## W7Mo (Im-3m), (100) surface, ending in half a plane of W over W3Mo
DFT (r2SCAN) results
tensile surface stress τ averaged over in-plane directions: 3.3 N/m

## Sc(NH3)Br3 (010) (P-1), Br termination above Br and H
r2SCAN+rVV10 results
tensile surface stress τ averaged over in-plane directions: 0.1 N/m

## NiRu2Ga3 (110) (Cmmm), half a layer of Ni termination above Ga
DFT (r2SCAN) results
tensile surface stress τ averaged over in-plane directions: 1.5 N/m

## RuAl6 (Cmcm), (001) surface, ending in half a plane of Al over Al
DFT (r2SCAN) results
tensile surface stress τ averaged over in-plane directions: 1.9 N/m

## Ca5Sb3 (0001) (P6_3/mcm), half a layer of Ca termination above Ca3Sb3
r2SCAN+rVV10 results
tensile surface stress τ averaged over in-plane directions: 0.1 N/m

## Bi2Ru2O7 (Fd-3m), (100) surface, ending in half a plane of Bi2Ru2 over O
DFT (r2SCAN) results
tensile surface stress τ averaged over in-plane directions: -2.4 N/m

## SrNi2Si (001) (Pmmn), Sr termination above Ni2Si
DFT (r2SCAN) results
tensile surface stress τ averaged over in-plane directions: 1.3 N/m

## alpha-gallium(III) oxide (0001) (R-3c), Ga termination above 3 O
DFT (r2SCAN) results
tensile surface stress τ averaged over in-plane directions: -2.7 N/m

## AgInSeS (010) (Cc), Ag termination above InSeS
r2SCAN+rVV10 results
tensile surface stress τ averaged over in-plane directions: 0.4 N/m

## Hf2In (101) (I4/mmm), half a layer of In termination above Hf
DFT (r2SCAN) results
tensile surface stress τ averaged over in-plane directions: 1.1 N/m

## ThCr2Si2-type PuCo2Si2 (101), half a layer of Pu termination above Co
DFT (r2SCAN) results
tensile surface stress τ averaged over in-plane directions: 0.4 N/m

## pentaniobium trisilicide (100) (I4/mcm), Nb termination above Si
DFT (r2SCAN) results
tensile surface stress τ averaged over in-plane directions: 2.5 N/m